First-principles data

scandium niobium silicide (Sc₂Nb₃Si₃) [Cmcm] | r²SCAN | bulk modulus K 148 GPa
scandium hafnium sulfide (Sc₂HfS₄) [Cmmm] | r²SCAN | formation energy -2.05 eV per atom